Simulation summary

1. La5Fe2Ga in I4/mcm: r²SCAN net magnetic moment 0.0 μB/atom
2. Zr-Co-Rh compound ZrCo3Rh4 in P4/mmm: r²SCAN net magnetic moment 1.0 μB/atom
3. Zr-Ir-Sn compound Zr2IrSn in Amm2: r²SCAN net magnetic moment 0.0 μB/atom
4. PtCs2I4Cl2 in C2/m: r²SCAN net magnetic moment 0.0 μB/atom
5. V2GeN in P63/mmc: r²SCAN net magnetic moment 0.0 μB/atom
6. arsenic pentoxide (As2O5) in C2/c: r²SCAN+U net magnetic moment 0.0 μB/atom
7. NaMgScTeO6 in P21: r²SCAN net magnetic moment 0.0 μB/atom
8. NbCuCO5 in P2_1/c: r²SCAN+rVV10 net magnetic moment 0.0 μB/atom
9. KNa2ScAl2V8Si14O46 in P1: r²SCAN+U+rVV10 (remark: the magnetic order is undecided) net magnetic moment 0.1 μB/atom
10. CsRb5Te3 (cesium rubidium telluride) in P3m1: HSEsol net magnetic moment 0.0 μB/atom
11. U-Mn-Ir-Sn compound UMnIrSn in F-43m: r²SCAN net magnetic moment 0.5 μB/atom
12. La3Pt2Au3Bi in P-62m: PBEsol net magnetic moment 0.0 μB/atom